When Ti2NiAl9 [P-1] is calculated with GGA-PBEsol (remark: doubtful: the cell and its end members may not have kept one structure), the ΔH_mix relative to NiAl3 (C2/m) and TiAl3 (C2/m) is 101.5 meV per atom.